{"compound": "ordered Li2Se0.25S0.75", "space_group": "Pm-3m", "method": "DFT-PBEsol", "me* [m0]": 0.38}
{"compound": "2H-tin(IV) sulfide", "system": "isolated sheet, number of layers: 2", "method": "DFT (LDA)", "me* [m0]": 0.37}
{"compound": "In2GaSe2S", "space_group": "Cm", "method": "PBE+D3(BJ)", "me* [m0]": 0.09}
{"compound": "ordered MgSn0.25Ge0.25Si0.5N2", "space_group": "P1", "method": "DFT-PBEsol", "me* [m0]": 0.29}